First-principles data

Formula, Symmetry, Theory, E_f [eV per atom]
Hf2ScLuGe8, "Cm, no. 8", r²SCAN+SOC, -0.55